Calculated properties

| Compound | Functional | Remark | Calculated optical band gap (Tauc) [eV] | Refractive index (633 nm) |
|---|---|---|---|---|
| amorphous Hf0.41Al0.39Si0.2OxNy (N/(N+O) = 0.45) | r²SCAN with HSE06's shift | a learned potential made the glass | 3.932 | 2.117 |
| amorphous Si59Ca18Mg15B8 oxynitride with 58% N | r²SCAN with HSE06's shift | a learned potential made the glass | 4.793 | 1.836 |
| amorphous Hf0.58Si0.42O2 | r²SCAN with HSE06's shift | a learned potential made the glass | 5.877 | 1.826 |
| amorphous SnO2-Ga2O3-ZnO-HfO2 (18.7 mol% ZnO, 17 mol% Ga2O3 and 10.5 mol% HfO2, balance SnO2) | r²SCAN with HSE06's shift | a learned potential made the glass | 2.654 | 2.025 |